## (110)-oriented L10 VPt surface, d<sub>slab</sub> = 17.0 Å
r2SCAN meta-GGA results
average nearest-neighbour interatomic distance: 2.649 angstrom
geometric slab thickness excluding atomic radii: 15.09 angstrom
shortest interatomic distance: 2.569 angstrom